clean (001) face of HfO₂ in the monoclinic phase, surface O atom (bonded to 2 Hf, and to Al of the adsorbate; 0.1 Å below the adsorbate-free surface's top heavy atom) beside intact adsorbed AlMe2(OiPr), coverage 0.95 per nm²
functional: r2SCAN ΔSCF on r2SCAN+rVV10 geometries
remark: its lab check passed, but had no case like this; the surface is metastable, as it has a lower form; at best metastable, as a reacted form is lower; a bond of the surface opens
O 1s binding energy (referenced to the vacuum level of the adsorbate-free surface, calibrated to one measured line): 536.11 eV
ΔBE(O 1s) vs. the substrate peak: 0.06 eV
initial-state contribution to the O 1s core-level shift relative to the substrate peak: -0.31 eV
relaxation contribution to the O 1s chemical shift with respect to the substrate peak: 0.37 eV

am-SiO₂ with a surface OH concentration of 4.1 per nm², O atom (in C3H7O2V; bonded to V) of the adsorbed product of the step O-H* + O-VO(OiPr)2* → (O)2VO(OiPr)* + iPrOH (earlier: VO(OiPr)3 binds at O-H and loses OiPr as iPrOH), coverage 0.69 per nm²
functional: PBEsol ΔSCF on r2SCAN+rVV10 geometries
remark: its lab check passed, but had no case like this; one small patch, and a learned potential made the glass; the surface is metastable, as it has a lower form; the product may have lower forms
O 1s binding energy (referenced to the vacuum level of the adsorbate-free surface, calibrated to one measured line): 537.28 eV
ΔBE(O 1s) vs. the substrate peak: -0.88 eV